Simulation summary

At the r2SCAN molecular dynamics level, the recoil ejection of W from the surface of initially bare W(110), then modified (added O: 4.7 per nm²) (kick along the outward normal to the W atom, which has 10 W-W and 2 W-O bonds to the surface and lies 1.15 Å below the highest atom, 0.85 nm² cell at 0 K, one trajectory after a recoil of 12.58 eV) shows a force pulling the W back (at 152.23 fs) of 1.76 eV/Å, a force pulling the W back (at 206.23 fs) of 0.65 eV/Å and a force pulling the W back (at 272.23 fs) of 0.28 eV/Å.